{"formula": "Nb2IrSi2", "sg": "C2/m", "xc": "DFT-HSE06", "density of states within about 0.4 eV of the Fermi energy [states/eV per atom]": 0.335}
{"formula": "HfPtS3Se", "sg": "Pm", "xc": "DFT (LDA)", "CBM effective mass [m_0]": 0.43}
{"formula": "Eu2Rh2Al8Si3Ge", "sg": "I4mm", "xc": "MACE-MPA-0 (machine-learned potential)", "B0 [GPa]": 82}
{"formula": "Lu4B3C4", "sg": "P2/m", "case": "Si substituting for C (site 2 of 2), 1 in 16", "xc": "DFT-PBEsol", "density of states within about 0.4 eV of the Fermi energy [states/eV per atom]": 0.220}